DFT results

[r2SCAN + spin-orbit coupling] orthorhombic P4ON6 (space group Pnnm), p-type carriers: S at carrier concentration 1e+18 cm⁻³ and T = 300 K = 755 μV K⁻¹, S at carrier concentration 1e+19 cm⁻³ and T = 300 K = 557 μV K⁻¹, S at carrier concentration 1e+20 cm⁻³ and T = 300 K = 359 μV K⁻¹, S at carrier concentration 1e+21 cm⁻³ and T = 300 K = 168 μV K⁻¹
[r2SCAN + spin-orbit coupling] monoclinic KH3PO3F (space group P2_1/c), negative charge carriers (e⁻): S at carrier concentration 1e+18 cm⁻³ and T = 300 K = -658 μV K⁻¹, S at carrier concentration 1e+19 cm⁻³ and T = 300 K = -460 μV K⁻¹, S at carrier concentration 1e+20 cm⁻³ and T = 300 K = -263 μV K⁻¹, S at carrier concentration 1e+21 cm⁻³ and T = 300 K = -87 μV K⁻¹